| crystal | space group | functional | remark | energy relative to the composition-weighted average of SiSSe and GeSSe in their P21/c forms [meV per atom] |
|---|---|---|---|---|
| SiGe₃S₄Se₄ | P1 | LDA | doubtful: it includes the strain energy of another functional's geometry | -0.915 |